Calculations on K2CaMgF6 (space group Fm-3m) with DFT (r2SCAN) yield a frequency of the lowest Γ-point optical mode (negative values denote imaginary frequencies) of -53.59 1/cm, a one-third of the trace of the high-frequency dielectric tensor of 2.013, a direction-averaged n(0) of 1.419 and a linear birefringence (e-ray index minus o-ray index) of 0.000.

With DFT-PBEsol, we obtain for orthorhombic PtPd$_{4}$ (space group Fmmm, orthorhombic) a V/N of 15 Å³/atom.

Calculations on trigonal ordered ZrS$_{0.5}$Se$_{0.5}$Te (space group P3m1, trigonal) (under uniaxial strain of -0.5% in the [11-20] direction) with r²SCAN+D3(BJ) yield a mean strain normal to the load axis of 0.104 %.

Calculations on tetragonal AlKS$_{2}$ (space group I-42d, tetragonal) with DFT-PBEsol yield a bulk modulus K of 33 GPa.

With SevenNet-0 (machine-learned potential), we obtain for trigonal La$_{3}$Sb$_{2}$Te (space group P-3m1, trigonal) a V/N of 35 Å³/atom.

Calculations on rhombohedral ordered Cs$_{0.5}$K$_{0.5}$Br$_{0.5}$I$_{0.5}$ (space group R3m, rhombohedral) (under uniaxial strain of +1% in the [0001] direction) with DFT (r2SCAN) yield an E$_{strained}$ − E$_{unstrained}$ of 0.147 meV per atom and a uniaxial normal stress (compression negative) of 0.103 GPa.

Calculations on tetragonal GaScY (space group P4/nmm, tetragonal) with hybrid DFT (HSE06) yield a D(E) averaged from about 0.2 eV below to about 0.2 eV above E$_{F}$ of 0.732 states/eV per atom, a polycrystalline shear modulus in the Voigt-Reuss-Hill approximation of 41.02 GPa, an isotropic Young's modulus in the Voigt–Reuss–Hill (VRH) scheme of 101.9 GPa, a c$_{11}$ of 93.70 GPa, a c$_{12}$ of 61.51 GPa and a c$_{13}$ of 35.04 GPa.

With AM05, we obtain for cubic Ni$_{3}$Si (space group Pm-3m, cubic) a V/N of 10 Å³/atom.

Calculations on cubic Co$_{4}$ZrMg (space group F-43m, cubic) with DFT-PBEsol yield a V/N of 13 Å³/atom.

Calculations on MgBe4CdTe6 (space group P3) with optPBE-vdW yield an effective mass of electrons of 0.64 m₀.

Calculations on tetragonal Zn$_{4}$AgLiAu$_{6}$ (space group I4/mmm, tetragonal) with LAK (remark: doubtful: it includes the strain energy of another functional's geometry) yield a formation enthalpy of -0.2 eV/atom.

With hybrid DFT (HSE06), we obtain for tetragonal SnZnMn (space group P4/nmm, tetragonal) (remark: not the ground state) a V/N of 20 Å³/atom.

Calculations on tetragonal ordered Cs$_{0.5}$Rb$_{0.5}$AgS (space group P4mm, tetragonal) with PBEsol+D4 (remark: doubtful) yield an ε(0) of 13.

Calculations on trigonal Bi$_{6}$Ga$_{5}$In (space group P3m1, trigonal) ((0001) biaxial strain, ε = -1%) with hybrid DFT (HSE06) yield a theoretical band gap E$_{g}$ of 0.0 eV.

Calculations on Ba2Zn2Al (space group C2/m) with r²SCAN+SOC yield a V/N of 30 Å³/atom.

Calculations on Co2AlSi2 (space group P-3m1) (+0.75% biaxial strain in the (10-10) plane) with DFT-PBEsol yield a V/N of 12 Å³/atom.